[r²SCAN] ordered In0.5Ga0.5 (No. 123), with the lattice vectors of InSn: ⟨dNN⟩ = 3.193 Å, average Ga-site bond length (12 nearest neighbors) = 3.388 Å